Formula; Symmetry; Method; Formation energy [eV per atom]; experiment
RhTaO4; Pca21; HSEsol; -2.16; -
orthorhombic Lu₃SiC; Cmcm; r2SCAN; -0.62; -
CsYTi2O6; P4/mmm; r²SCAN+rVV10; -3.36; -
tetragonal Pd₂₉Se₄; P4mm; LDA; -0.07; -
SrO; P63/mmc; HSE06; -2.70; SrO (NaCl type, Fm-3m): formation enthalpy -592 kJ/mol (298 K)
monoclinic AlGaBeSiN₄; Pc; r2SCAN; -1.25; -
Zr4SnB2N2; P3m1; r2SCAN; -1.34; -
hexagonal Al₃InP₄; P6₃mc; r2SCAN; -0.64; -
half-Heusler SnIrTa; -; r²SCAN+rVV10; -0.61; -
spinel ZnY₂Se₄; -; r²SCAN+rVV10; -1.75; -
monoclinic MgNd₂GeO₆; P2₁/c; r2SCAN; -3.08; -
triclinic Hf₂Sc₈N₉; P1̄; r2SCAN; -2.07; -
orthorhombic IrSc₃O; Cmcm; r2SCAN; -1.78; -
triclinic Al₁₆Zn₈Li₁₆Se₃₇S₂; P1; r²SCAN+rVV10; -1.13; -
Co2Si3P; Pn-3m; r2SCAN; -0.36; -
trigonal Ta₆C₅Te; P3̄m1; r2SCAN; -0.56; -
tetragonal Pd₂NaSi₂; I4/mmm; r2SCAN; -0.49; -
cubic WSnCu₆Se₈; F4̄3m; r²SCAN+rVV10; -0.35; -
monoclinic Al₂GeTe₂; P2₁/m; r²SCAN+rVV10; -0.36; -
triclinic SnHf₇O₁₆; P1; r2SCAN; -3.54; -
monoclinic Ti₅ScN₃; C2/m; r2SCAN; -1.42; -
orthorhombic nickel diphosphide (NiP₂); Pnma; r2SCAN; -0.38; NiP2 (C2/c): formation enthalpy -30.9 kcal/mol (298 K)
monoclinic Sn₃Hg₄PbLi₈Te₁₆; Pm; r²SCAN+rVV10; -0.53; -
rhombohedral Cr₇Ga₂Te₁₆; R3̄m; r²SCAN+D4; -0.34; -
rhombohedral GeIr₄Te₇; R3; r2SCAN; -0.31; -
CuTaSe2; P63mc; r²SCAN+rVV10; -0.60; -
orthorhombic CsAsSeS₅; Pmn2₁; r²SCAN+rVV10; -0.38; -
monoclinic RbSbS₃; P2₁; r²SCAN+rVV10; -0.66; -
hexagonal Ag₃As₂O₆; P6₃/mcm; r2SCAN; -0.81; -
trigonal Cu₄K₃RbTe₄; P3̄m1; r2SCAN; -0.71; -
tetragonal SnSc₄Se₃; I4/mmm; r²SCAN+rVV10; -1.56; -
Sr3CaZrO6; R-3c; r2SCAN; -3.25; -